At the r²SCAN+rVV10 level, a shorted capacitor of polar (Pca21) ZrO2 (001) between N-ended TiN(111) electrodes (8 cation planes thick, rock-salt TiN strained to fit the film, abrupt single-domain model, polarization counted from cubic fluorite, at the interface that the polarization points away from) (remark: not checked against measurements; an electrode reconstructed) shows an interfacial separation (outermost film cations to first electrode plane) of 3.66 Å, a Δz_buckling (first electrode layer) of 0.28 Å, a total Bader charge in the interface-side half of the electrode slab of 2.67 e/nm², a mean QTAIM charge of the outermost O atoms in the film of -1.27 e and a max. height of film O above the film's terminating cation layer of 1.31 Å.

At the r²SCAN+rVV10 level, FE Hf0.5Zr0.5O2(001) (Pca2_1) between Si-terminated CoSi2(001) plates with no voltage across them (8 cation planes thick, ordered alloy, fluorite-type CoSi2 strained to fit the film, abrupt single-domain model, polarization counted from cubic fluorite, with 1/2 O removed for each outermost cation at its top interface, polarized toward the top interface, at the interface that the polarization points away from) (remark: not checked against measurements; the electrode is strained by up to 5.1%) shows an interfacial separation (outermost film cations to first electrode plane) of 2.84 Å, a Δz_buckling (first electrode layer) of 0.10 Å, a total Bader charge in the interface-side half of the electrode slab of 4.15 e/nm², a mean QTAIM charge of the outermost O atoms in the film of -1.50 e and a max. height of film O above the film's terminating cation layer of 1.22 Å.

According to r²SCAN+rVV10, a shorted capacitor of tetragonal (P4mm) PbZr0.5Ti0.5O3 (001) between Cu(001) electrodes (16 cation planes thick, ending in (Zr,Ti)O2 below and PbO above, ordered alloy, fcc Cu strained to fit the film, single domain, polarized toward the top interface, at the interface that the polarization points toward) (remark: not checked against measurements) has an interfacial separation (outermost film cations to first electrode plane) of 2.44 Å, a Δz_buckling (first electrode layer) of 0.15 Å, a total Bader charge in the interface-side half of the electrode slab of -0.88 e/nm², a mean QTAIM charge of the outermost O atoms in the film of -1.21 e and a max. height of film O above the film's terminating cation layer of -0.46 Å.

At the r²SCAN+rVV10 level, a w-Al0.67Sc0.33N(0001) capacitor (Mo(110) electrodes, shorted, V = 0) (8 cation planes thick, ordered alloy with zigzag chains of the rarer cation, bcc Mo strained to fit the film, abrupt single-domain model, with Ru in place of the metal of the electrode's first plane at its top interface, polarized away from the top interface, at the interface that the polarization points toward) (remark: not checked against measurements; an electrode reconstructed) shows an interfacial separation (outermost film cations to first electrode plane) of 2.59 Å, a Δz_buckling (first electrode layer) of 0.46 Å, a total Bader charge in the interface-side half of the electrode slab of -3.12 e/nm², a mean QTAIM charge of the outermost N atoms in the film of -2.21 e and a max. height of film N above the film's terminating cation layer of -0.29 Å.